Crystal	Method	Remark	Result
the reaction MoO2Br2* → MoO2Br* + Br* on Mo(110)	optB88-vdW//rev-vdW-DF2	the same calculation in rev-vdW-DF2 missed its lab check; it probably has a faster way to split	activation energy from the adsorbed reactant 0.25 eV; E_TS − E(gas-phase reactant) -5.12 eV
reaction SiH2N(CH3)2* → N(CH3)2* + SiH2* on Ru/Si-terminated CsCl-type RuSi(110)	rev-vdW-DF2	this method missed its lab check; the saddle has no imaginary mode on a rigid slab	activation energy from the adsorbed reactant 1.17 eV
cyclo[C(CH2CH3)(SiH2)CHCHCHCH]* decomposition to (EtCp)* and SiH2* over Ni-terminated δ-Ni2Si(100) (indexed with b < a < c)	optB88-vdW//rev-vdW-DF2	the same calculation in rev-vdW-DF2 missed its lab check	activation energy from the adsorbed reactant 1.10 eV
elementary step SiHF2* → SiF2* + H* at the Co/Si-terminated (110) surface of CoSi2	RPBE//rev-vdW-DF2	-	activation energy from the adsorbed reactant 0.12 eV
H atom transfer from adsorbed SiH3CH3 to the Si-terminated NiSi2(111) surface, leaving SiH2CH3*	rev-vdW-DF2	this method missed its lab check	activation energy from the adsorbed reactant 0.73 eV; E_TS − E(gas-phase reactant) 0.46 eV
Ta(CH3)(NH2)Cl2* → Ta(NH2)Cl2* + CH3* on the N-terminated ε-TaN(10-11) surface	RPBE//rev-vdW-DF2	the barrier may be too low, as DFT didn't follow the whole path	activation energy from the adsorbed reactant 0.58 eV
SiI2CH3(ads) → CH3(ads) + SiI2(ads) on C54-phase TiSi2(111) with Si termination	RPBE//rev-vdW-DF2	-	activation energy from the adsorbed reactant 0.95 eV
the reaction CHCHCHC* → CCHCHC* + H* on N/Ti-terminated TiN(100)	r²SCAN+rVV10//rev-vdW-DF2	the same calculation in rev-vdW-DF2 missed its lab check	activation energy from the adsorbed reactant 1.48 eV